When AlN is calculated with HSE06@PBE, the computed bandgap energy is 5.55 eV. In the lab, AlN (P63mc) shows a band gap of 6.2 eV (wurtzite, 298 K). We ran DFT (LDA) on hexagonal InNbS$_4$ [P$\bar{6}$m2, #187] (+2.4% (0001) biaxial strain) and found that its computed bandgap energy is 0.00 eV. We ran HSE06@PBE on trigonal BeZnSeTe [P3m1, #156] (-1.5% (0001) biaxial strain) and found that its computed bandgap energy is 1.94 eV. When Pb2SnRuO6 [P4/mmm] (under 12 GPa pressure) is calculated with DFT-r2SCAN, the computed bandgap energy is 0.00 eV. When GeSi3O8 [C2/m] is calculated with DFT (LDA), the computed bandgap energy is 3.97 eV. We ran MS2 on β-Ta [P4$_2$/mnm, #136] and found that its computed bandgap energy is 0.00 eV. In the lab, Ta (Im-3m) shows a band gap of 0 eV (a metal, no gap). When monoclinic ordered Ge$_{0.375}$Si$_{0.625}$ [Pm, #6] is calculated with HSEsol, the computed bandgap energy is 0.75 eV. We ran DFT-PBE on monoclinic TaMoPt$_4$Si$_6$ [Pm, #6] (uniaxially strained by -1.6% along [001]) and found that its computed bandgap energy is 0.00 eV. When tetragonal ordered Sn$_{0.5}$Si$_{0.5}$O$_2$ [P$\bar{4}$2$_1$m, #113] is calculated with HSE06@PBE, the computed bandgap energy is 3.59 eV. When Zn2AsBr [R3m] ([0001]–[1-100] shear strain: +0.75%) is calculated with DFT-HSE06, the computed bandgap energy is 0.29 eV. When tetragonal Bi$_2$O$_2$Se [I4/mmm, #139] is calculated with DFT-HSE06, the computed bandgap energy is 1.00 eV. We ran DFT-PBEsol on CdSnO3 [R32] (+3% biaxial strain in the (11-20) plane, other dimensions held) (remark: doubtful: the gap is so narrow that the bands may be crossed or inverted) and found that its computed bandgap energy is 0.10 eV. When unstrained CdSnO3 (perovskite) is measured, the band gap is 3.0 eV. We ran RPBE on tetragonal ordered Ba$_{0.5}$Sr$_{0.5}$HfO$_3$ [P4/mmm, #123] (uniaxially strained by +2% along [110], zero transverse strain) and found that its computed bandgap energy is 3.56 eV. We ran DFT-r2SCAN on a 2D form of ordered GeS$_{0.5}$Se$_{0.5}$ (-1% in-plane biaxial strain) (remark: doubtful: it relaxed to a cell whose proportions differ from the given one's by over 8%) and found that its computed bandgap energy is 1.93 eV. When rhombohedral InFeO$_3$ [R$\bar{3}$c, #167] is calculated with DFT-PBE, the computed bandgap energy is 0.00 eV. When trigonal AuBiNF [P3m1, #156] is calculated with DFT-HSE06, the computed bandgap energy is 1.32 eV.